{"compound": "Ca₄Ga₃Si₅", "space_group": "Pmm2, No. 25", "method": "r2SCAN", "spectral bandwidth of optical hyperbolicity [eV]": 0.00, "metric chroma (C*)": 15, "lightness in CIE L*a*b* colour space": 63, "a*": -2, "yellowness (b*)": -15, "smallest principal value of ħω_p [eV]": 3.00}
{"compound": "Na₃BO₃", "space_group": "Pnnm, No. 58", "method": "r2SCAN", "net magnetic moment μ [μB per atom]": 0.00}
{"compound": "CrSeBr", "space_group": "Pmmn", "method": "r2SCAN+rVV10", "electron band mass [m_0]": 0.62}
{"compound": "CaAl₂SiP", "space_group": "P3m1, No. 156", "method": "r2SCAN", "net magnetic moment μ [μB per atom]": 0.00}
{"compound": "K2NiF4-type Rb2MgF4", "space_group": "I4/mmm", "method": "the Bethe-Salpeter equation (on r2SCAN's bands)", "lowest singlet exciton binding energy from the Bethe–Salpeter equation [eV]": 1.595, "splitting between the lowest singlet and the lowest bright exciton [meV]": 0.000, "offset above S1 of the lowest singlet exciton that is not optically dark [meV]": 0.000, "total oscillator strength f_tot of the first bright exciton [per nm³]": 4.43, "oscillator strength f of the lowest-energy bright exciton, maximized over light polarization [per nm³]": 6.6, "energy of the lowest singlet exciton relative to the lowest triplet [meV]": 221.7}
{"compound": "PdGeS", "space_group": "Pca2₁, No. 29", "method": "r2SCAN, of the electrons alone, at long wavelengths", "Δn": 0.281, "refractive index n": 4.641}
{"compound": "beta′-AgZn", "space_group": "Pm-3m", "method": "r2SCAN", "theoretical density [g/cm^3]": 9.29, "energy relative to the most stable decomposition products [meV per atom]": 17, "cohesive energy [eV atom⁻¹]": 2.20, "density of states at the Fermi level [per eV per atom]": 0.23}
{"compound": "Na₃SnSb₂", "space_group": "Cmmm, No. 65", "method": "r2SCAN+rVV10", "theoretical density [g/cm^3]": 4.73, "energy relative to the most stable decomposition products [meV per atom]": 76, "cohesive energy [eV atom⁻¹]": 2.43, "density of states at the Fermi level [per eV per atom]": 0.31}